{"formula": "AlN", "sg": "P63mc, hexagonal", "case": "ordered alloy with Y substituting for 1 of 4 Al atoms, wurtzite, charge-neutral Al3YN4 supercell, space group P3m1, Y occupying entire (0001) planes, uniaxial tension along [0001], other stress components relaxed", "xc": "r2SCAN", "length of the most stretched Y–N bond at 0% tensile strain [Å]": 2.356, "length of the most stretched Y–N bond at 1% tensile strain [Å]": 2.368, "length of the most stretched Y–N bond at 2.5% tensile strain [Å]": 2.390, "length of the most stretched Y–N bond at 5% tensile strain [Å]": 2.437, "length of the most stretched Y–N bond at 7.5% tensile strain [Å]": 2.498, "length of the most stretched Y–N bond at 10% tensile strain [Å]": 2.582}